* (101)-oriented alpha-cristobalite SiO2 with 4.9 Q3 Si-OH surface sites per nm², band of the Si-O stretch of O bonded to In and Si (one mode per cell) at the reacting site after the step O-H* + InMe3 → O-InMe2* + CH4, lateral cell size 1.6 nm²: r²SCAN+rVV10 (remark: such values missed their lab check in r2SCAN+rVV10; the product may have lower forms) harmonic wavenumber 1016 cm-1, harmonic wavenumber with D in place of H 1018 cm-1
* otherwise H-covered Si(001)-2×1, band of the Ge-Si stretch of SiH3 bonded to Ge (mixed with the motion of the slab's own bonds; one mode per cell) at the reacting site after the step SiH4(g) → SiH3* + H* (at the two atoms of one dimer (bare Si and bare Ge)), 2.4 nm² cell: PBEsol (remark: the product may have lower forms) harmonic wavenumber 346 cm-1
* monoclinic hafnium(IV) oxide, Ba_{Hf}-N_{O} complex, charge +2, at a 3-fold site of O, C1 symmetry, local vibrational mode: the 2nd highest of 2, an asymmetric O-N-O stretch: r2SCAN (remark: its lab check passed, but had no case like this) harmonic wavenumber 872 cm-1, harmonic wavenumber (¹⁵N in place of ¹⁴N at the defect's N) 857 cm-1, harmonic wavenumber (¹⁸O in place of ¹⁶O at an O 1.39 Å from the defect's N) 858 cm-1